First-principles data

| crystal | symmetry | method | E_f [eV per atom] |
|---|---|---|---|
| Hf2Nb4C3 | C2/m | PET-OMat-S (machine-learned potential) | -0.55 |
| TiV3S8 | Immm | MACE-MPA-0 (machine-learned potential) | -0.83 |